HISS gives tetragonal ordered In0.5Ga0.5Sb0.75As0.25 (space group P4mm) (remark: doubtful: the cell and its end members may not have kept one structure) an energy of mixing from InGaSb2 and InGaAs2 in the P4/nmm structure of 11.46 meV/atom.